PET-MAD-S 1.6 (machine-learned potential) run on CSiTaV [R3m], +1% uniaxial deformation along [0001] finished: volume = 12.7 Å³/atom